Computed values

Compound & Space group & System & Method & Remark & Result \\
\hline
rock salt ScN & Fm$\bar{3}$m & O$_{N}$ center & HSE06 hybrid DFT & further charges may be stable & (0/+) defect level above the top of the valence band 0.92 eV; (0/+) defect level below the bottom of the conduction band 0.00 eV \\
orthorhombic YF$_{3}$ & - & H$_{i}$ center & HSE06 hybrid DFT & - & (-/+) defect level above the top of the valence band 6.60 eV; (-/+) defect level below the bottom of the conduction band 3.64 eV \\